| Formula | Space group | Case | Theory | Remark | Result |
|---|---|---|---|---|---|
| the gas-phase dissociative electron attachment e⁻ + IrCp(CO)(NH3) → Ir(CO)(NH3)⁻ + Cp | - | - | r2SCAN-D4//ωB97X-D3(BJ) | not checked against measurements | thermochemical onset at 0 K 2.24 eV |
| decomposition CH2N(CH)CHC* → CH2N(C)CHC* + H* over Ni-terminated δ-Ni2Si(100), indexed with b < a < c | - | - | harmonic transition-state theory on r2SCAN+rVV10//rev-vdW-DF2 | the same calculation in rev-vdW-DF2 missed its lab check on barriers | log10 of the forward rate constant in s⁻¹ at 200 °C 7.4; log10 of the forward rate constant in s⁻¹ at 300 °C 8.4; log10 of the forward rate constant in s⁻¹ at 400 °C 9.1; log10 of the reverse rate constant in s⁻¹ at 300 °C, per site at unit coverages 10.9 |
| cleavage of hydrogen from surface-bound CHOH, with COH and H both staying adsorbed, on tetragonal WSi2(112) terminated by silicon | - | - | harmonic transition-state theory on r2SCAN+rVV10//rev-vdW-DF2 | the same calculation in rev-vdW-DF2 missed its lab check on barriers; the surface itself rearranges | log10 of the forward rate constant in s⁻¹ at 200 °C 1.3; log10 of the forward rate constant in s⁻¹ at 300 °C 3.4; log10 of the forward rate constant in s⁻¹ at 400 °C 4.9 |
| elementary step CH2CHCH2* + O* → CH2CCH2* + OH* on Ir(111) | - | - | rev-vdW-DF2 | - | d(C–H) at the transition state for the bond being cleaved 1.42 Å; H–O distance in the transition state, forming bond 1.39 Å; rigid-slab imaginary frequency at the first-order saddle point, given as a positive number 1616 1/cm; q_ads(TS), net Bader charge -0.78 e; zero-point energy correction to the forward activation energy -0.16 eV |
| cubic Y2O3 | Ia-3 | N on O's site, charge +3, spin 1, about C1 symmetry, nucleus: O with 4 Y at 2.24 to 2.35 Å, 2.94 Å from the atom with the most spin | r2SCAN on HSE06 geometries | this charge is never the stable one | eQV_zz/h at the ¹⁷O nucleus -0.91 MHz; net unpaired spin inside the atomic Voronoi polyhedron 0.015 electrons |
| N loss from CHC(CH)N* to give CHCCH* and N* on the Si-terminated (111) facet of CoSi2 already carrying 16.1 Si adatoms per nm² | - | in-plane cell area 1.12 nm² | r2SCAN+rVV10//rev-vdW-DF2 | the same calculation in rev-vdW-DF2 missed its lab check on clean surfaces' barriers | forward barrier E_a,fwd, referenced to the adsorbed reactant 1.01 eV; change in apparent activation energy relative to the clean surface, both measured from the gas phase 0.72 eV |
| Ce-substituted Pca2₁ HfO2, 6.25% of cation sites | - | (111) film, +1% biaxial strain, Hf30Ce2O64 SQS cell, homogeneous polarization switching via Pbcm with O crossing the cation planes | HSE06 on r2SCAN+rVV10 geometries | - | calculated bandgap (at the transition state) 3.9 eV |
| α-quartz SiO2 | P3221 | Ga on Si's site next to interstitial H, net spin 1 μB at charge -1 and 0 μB at charge -2, in a metastable form at charge -1 | DD-r2SCAN | one charge is never the lowest (negative U); the pair isn't bound at some charges; such values missed their lab check | Franck–Condon relaxation energy in charge state -1 after a vertical transition from charge state -2 2.77 eV; Franck–Condon relaxation energy in charge state -2 after a vertical transition from charge state -1 2.60 eV |